{"formula": "Al6PAs3Sb2", "sg": "P3m1", "xc": "GGA-PBEsol", "elastic modulus C13 [GPa]": 33.29, "elastic modulus C33 [GPa]": 137.6, "elastic modulus C44 [GPa]": 27.75, "VRH Poisson's ratio": 0.276, "calculated Vickers hardness (empirical relation) [GPa]": 5.244, "longitudinal sound velocity v_l (polycrystalline) [km/s]": 5.471}
{"formula": "NaBeAs", "sg": "P-6m2", "xc": "DFT-LDA", "elastic modulus C13 [GPa]": 5.50, "elastic modulus C33 [GPa]": 69.18, "elastic modulus C44 [GPa]": 10.92, "VRH Poisson's ratio": 0.246}
{"formula": "PtAg", "sg": "P-6m2", "xc": "r²SCAN", "elastic modulus C13 [GPa]": 113.1, "elastic modulus C33 [GPa]": 273.7, "elastic modulus C44 [GPa]": 32.99, "VRH Poisson's ratio": 0.352, "longitudinal sound velocity v_l (polycrystalline) [km/s]": 4.077, "isotropic aggregate V_S [km/s]": 1.948}
{"formula": "Y2ZnTiO6", "sg": "R-3", "xc": "HSE", "elastic modulus C13 [GPa]": 53.45, "elastic modulus C33 [GPa]": 171.8, "elastic modulus C44 [GPa]": 52.73, "VRH Poisson's ratio": 0.300, "longitudinal sound velocity v_l (polycrystalline) [km/s]": 6.168, "isotropic aggregate V_S [km/s]": 3.298}
{"formula": "Zn3GaAlO6", "sg": "R3m", "xc": "GGA-PBEsol", "elastic modulus C13 [GPa]": 111.3, "elastic modulus C33 [GPa]": 298.6, "elastic modulus C44 [GPa]": 48.37, "VRH Poisson's ratio": 0.369, "longitudinal sound velocity v_l (polycrystalline) [km/s]": 6.651, "isotropic aggregate V_S [km/s]": 3.031}
{"formula": "Rb2InBiCl6", "sg": "R3", "xc": "GGA-PBEsol", "elastic modulus C13 [GPa]": 14.15, "elastic modulus C33 [GPa]": 15.49, "elastic modulus C44 [GPa]": 8.05, "VRH Poisson's ratio": 0.362, "longitudinal sound velocity v_l (polycrystalline) [km/s]": 2.603, "isotropic aggregate V_S [km/s]": 1.210}
{"formula": "WTiGe2", "sg": "P-6m2", "xc": "GGA-PBEsol", "elastic modulus C13 [GPa]": 140.6, "elastic modulus C33 [GPa]": 311.0, "elastic modulus C44 [GPa]": 126.1, "isotropically averaged Drude plasma energy [eV]": 4.882, "ω_p (basal plane) [eV]": 5.420, "c-axis Drude plasma frequency [eV]": 3.569}
{"formula": "KAlSi", "sg": "P63/mmc", "xc": "GGA-PBEsol", "elastic modulus C13 [GPa]": 5.80, "elastic modulus C33 [GPa]": 41.12, "elastic modulus C44 [GPa]": 13.46, "VRH Poisson's ratio": 0.214, "longitudinal sound velocity v_l (polycrystalline) [km/s]": 5.981, "isotropic aggregate V_S [km/s]": 3.607}
{"formula": "Zn8Se3Te5", "sg": "P3m1", "xc": "GGA-PBEsol", "elastic modulus C13 [GPa]": 30.81, "elastic modulus C33 [GPa]": 107.2, "elastic modulus C44 [GPa]": 20.41, "VRH Poisson's ratio": 0.302, "longitudinal sound velocity v_l (polycrystalline) [km/s]": 3.937, "isotropic aggregate V_S [km/s]": 2.096}
{"formula": "ZrV2N3", "sg": "P4/mmm", "xc": "GGA-PBEsol", "elastic modulus C13 [GPa]": 124.5, "elastic modulus C33 [GPa]": 553.0, "elastic modulus C44 [GPa]": 116.3, "largest single-site spin moment (m_max) [Bohr magnetons]": 0.442, "VRH Poisson's ratio": 0.266, "longitudinal sound velocity v_l (polycrystalline) [km/s]": 8.427}
{"formula": "VCu2Zn", "sg": "P4/mmm", "xc": "GGA-PBEsol", "elastic modulus C13 [GPa]": 140.6, "elastic modulus C33 [GPa]": 207.5, "elastic modulus C44 [GPa]": 104.7, "isotropically averaged Drude plasma energy [eV]": 6.313, "ω_p (basal plane) [eV]": 7.002, "c-axis Drude plasma frequency [eV]": 4.636}
{"formula": "Pt2CuGa", "sg": "I4/mmm", "xc": "GGA-PBEsol", "elastic modulus C13 [GPa]": 190.5, "elastic modulus C33 [GPa]": 268.1, "elastic modulus C44 [GPa]": 85.22, "isotropically averaged Drude plasma energy [eV]": 6.982, "ω_p (basal plane) [eV]": 6.111, "c-axis Drude plasma frequency [eV]": 8.459}
{"formula": "BaZnAsH", "sg": "P4/nmm", "xc": "HSE", "elastic modulus C13 [GPa]": 28.66, "elastic modulus C33 [GPa]": 55.24, "elastic modulus C44 [GPa]": 31.80, "VRH Poisson's ratio": 0.235, "longitudinal sound velocity v_l (polycrystalline) [km/s]": 3.899, "isotropic aggregate V_S [km/s]": 2.294}
{"formula": "InPtPd2", "sg": "P4/mmm", "xc": "GGA-PBEsol", "elastic modulus C13 [GPa]": 170.5, "elastic modulus C33 [GPa]": 233.3, "elastic modulus C44 [GPa]": 89.07, "isotropically averaged Drude plasma energy [eV]": 5.050, "ω_p (basal plane) [eV]": 4.779, "c-axis Drude plasma frequency [eV]": 5.552}
{"formula": "LaY2LuO6", "sg": "P3m1", "xc": "HSE", "elastic modulus C13 [GPa]": 97.44, "elastic modulus C33 [GPa]": 171.3, "elastic modulus C44 [GPa]": 79.15, "VRH Poisson's ratio": 0.377, "longitudinal sound velocity v_l (polycrystalline) [km/s]": 5.299, "isotropic aggregate V_S [km/s]": 2.354}
{"formula": "Ta2RhPd", "sg": "P4/mmm", "xc": "HSE", "elastic modulus C13 [GPa]": 150.4, "elastic modulus C33 [GPa]": 412.5, "elastic modulus C44 [GPa]": 117.9, "VRH Poisson's ratio": 0.336, "longitudinal sound velocity v_l (polycrystalline) [km/s]": 4.857, "isotropic aggregate V_S [km/s]": 2.413}
{"formula": "Sr4OSe3", "sg": "R-3m", "xc": "GGA-PBEsol", "elastic modulus C13 [GPa]": 34.26, "elastic modulus C33 [GPa]": 87.36, "elastic modulus C44 [GPa]": 40.24, "VRH Poisson's ratio": 0.294, "longitudinal sound velocity v_l (polycrystalline) [km/s]": 4.182, "isotropic aggregate V_S [km/s]": 2.260}
{"formula": "WSiC2", "sg": "R3m", "xc": "GGA-PBEsol", "elastic modulus C13 [GPa]": 126.2, "elastic modulus C33 [GPa]": 461.0, "elastic modulus C44 [GPa]": 80.18, "isotropically averaged Drude plasma energy [eV]": 3.593, "ω_p (basal plane) [eV]": 3.876, "c-axis Drude plasma frequency [eV]": 2.946}
{"formula": "CsCaH2F", "sg": "P4/mmm", "xc": "GGA-PBEsol", "elastic modulus C13 [GPa]": 17.66, "elastic modulus C33 [GPa]": 104.1, "elastic modulus C44 [GPa]": 22.72, "VRH Poisson's ratio": 0.207, "longitudinal sound velocity v_l (polycrystalline) [km/s]": 4.283, "isotropic aggregate V_S [km/s]": 2.603}
{"formula": "BaCoNiAs2", "sg": "I-4m2", "xc": "HSE", "remark": "doubtful: it relaxed to a cell whose proportions differ from the given one's by over 8%", "elastic modulus C13 [GPa]": 46.60, "elastic modulus C33 [GPa]": 74.69, "elastic modulus C44 [GPa]": 46.15, "largest single-site spin moment (m_max) [Bohr magnetons]": 1.960, "VRH Poisson's ratio": 0.241, "longitudinal sound velocity v_l (polycrystalline) [km/s]": 4.117}
{"formula": "TiIn", "sg": "P4/mmm", "xc": "GGA-PBEsol", "elastic modulus C13 [GPa]": 81.41, "elastic modulus C33 [GPa]": 159.7, "elastic modulus C44 [GPa]": 90.61, "VRH Poisson's ratio": 0.258, "longitudinal sound velocity v_l (polycrystalline) [km/s]": 5.137, "isotropic aggregate V_S [km/s]": 2.934}
{"formula": "Ti2NbBi", "sg": "P4/mmm", "xc": "HSE12s", "elastic modulus C13 [GPa]": 81.25, "elastic modulus C33 [GPa]": 267.1, "elastic modulus C44 [GPa]": 64.79, "VRH Poisson's ratio": 0.284, "longitudinal sound velocity v_l (polycrystalline) [km/s]": 5.065, "isotropic aggregate V_S [km/s]": 2.780}
{"formula": "LiAl2NbO6", "sg": "R3", "xc": "r²SCAN", "elastic modulus C13 [GPa]": 79.05, "elastic modulus C33 [GPa]": 290.1, "elastic modulus C44 [GPa]": 78.41, "VRH Poisson's ratio": 0.279, "longitudinal sound velocity v_l (polycrystalline) [km/s]": 8.181, "isotropic aggregate V_S [km/s]": 4.532}
{"formula": "AgCd2InS4", "sg": "I-42m", "xc": "DFT-LDA", "elastic modulus C13 [GPa]": 59.30, "elastic modulus C33 [GPa]": 79.41, "elastic modulus C44 [GPa]": 25.34, "VRH Poisson's ratio": 0.378, "longitudinal sound velocity v_l (polycrystalline) [km/s]": 4.225, "isotropic aggregate V_S [km/s]": 1.869}
{"formula": "WV3S6Te2", "sg": "P3m1", "xc": "rVV10", "elastic modulus C13 [GPa]": 13.35, "elastic modulus C33 [GPa]": 54.13, "elastic modulus C44 [GPa]": 7.67, "largest single-site spin moment (m_max) [Bohr magnetons]": 0.829, "VRH Poisson's ratio": 0.282}
{"formula": "HfSn3SSe7", "sg": "P3m1", "xc": "rVV10", "elastic modulus C13 [GPa]": 16.64, "elastic modulus C33 [GPa]": 34.90, "elastic modulus C44 [GPa]": 8.89, "VRH Poisson's ratio": 0.274}
{"formula": "InAl4P3Sb2", "sg": "R3m", "xc": "GGA-PBEsol", "elastic modulus C13 [GPa]": 36.43, "elastic modulus C33 [GPa]": 130.9, "elastic modulus C44 [GPa]": 29.24, "VRH Poisson's ratio": 0.279, "calculated Vickers hardness (empirical relation) [GPa]": 5.166, "longitudinal sound velocity v_l (polycrystalline) [km/s]": 5.451}
{"formula": "NaGeCl3", "sg": "R3c", "xc": "GGA-PBEsol", "elastic modulus C13 [GPa]": 4.43, "elastic modulus C33 [GPa]": 9.58, "elastic modulus C44 [GPa]": 5.77, "VRH Poisson's ratio": 0.259, "longitudinal sound velocity v_l (polycrystalline) [km/s]": 2.351, "isotropic aggregate V_S [km/s]": 1.341}
{"formula": "CdHgBe5S7", "sg": "R3m", "xc": "GGA-PBEsol", "elastic modulus C13 [GPa]": 47.69, "elastic modulus C33 [GPa]": 194.1, "elastic modulus C44 [GPa]": 36.00, "VRH Poisson's ratio": 0.281, "longitudinal sound velocity v_l (polycrystalline) [km/s]": 5.751, "isotropic aggregate V_S [km/s]": 3.175}
{"formula": "Mg2ScSn", "sg": "P4/mmm", "xc": "GGA-PBEsol", "elastic modulus C13 [GPa]": 28.88, "elastic modulus C33 [GPa]": 108.5, "elastic modulus C44 [GPa]": 50.62, "isotropically averaged Drude plasma energy [eV]": 4.506, "ω_p (basal plane) [eV]": 4.650, "c-axis Drude plasma frequency [eV]": 4.204}
{"formula": "K2TeCl4", "sg": "I4/mmm", "xc": "DFT-LDA", "elastic modulus C13 [GPa]": 8.37, "elastic modulus C33 [GPa]": 25.68, "elastic modulus C44 [GPa]": 7.75, "VRH Poisson's ratio": 0.274, "longitudinal sound velocity v_l (polycrystalline) [km/s]": 3.242, "isotropic aggregate V_S [km/s]": 1.808}
{"formula": "La2InSn", "sg": "P4/mmm", "xc": "GGA-PBEsol", "elastic modulus C13 [GPa]": 35.72, "elastic modulus C33 [GPa]": 76.19, "elastic modulus C44 [GPa]": 32.99, "VRH Poisson's ratio": 0.276, "longitudinal sound velocity v_l (polycrystalline) [km/s]": 3.581, "isotropic aggregate V_S [km/s]": 1.993}